First-principles data

We ran vdW-DF2 on W₃PN₂ in P-62c (remark: doubtful: it includes the strain energy of another functional's geometry) and found that its energy of mixing ΔE_mix (reference states: WN and WP, both in space group P-6m2) is 208.4 meV atom⁻¹.